Simulation summary

r2SCAN+D3(BJ)-ATM+SOC gives ordered In0.75Ga0.25SeI [#1] (remark: doubtful: it includes the strain energy of another functional's geometry) an E_f of -0.76 eV per atom.

SevenNet-l3i5 (machine-learned potential) gives Pt3O8 [#148] a polycrystalline shear modulus in the Voigt-Reuss-Hill approximation of 71.03 GPa, an E_Hill of 186.8 GPa, an elastic stiffness coefficient c11 of 262.4 GPa, an elastic stiffness coefficient c12 of 137.6 GPa, an elastic stiffness coefficient c13 of 113.3 GPa and an elastic stiffness coefficient c33 of 262.0 GPa.

HSE06 gives TiAg2Cs2S4 [#21] a speed of sound (shear waves, polycrystal) of 1.648 km s⁻¹ and an elastic Debye temperature θD of 178.2 K.

HISS gives In5As2Sb3 [Imm2] (-1.5% biaxial strain in the (001) plane) a computed energy gap of 0.47 eV. Experiment gives unstrained InAs0.4Sb0.6 (alloy, F-43m) an optical gap of 0.1 eV (298 K, approximate composition of gap minimum; may be raised by Moss-Burstein shift, optical absorption).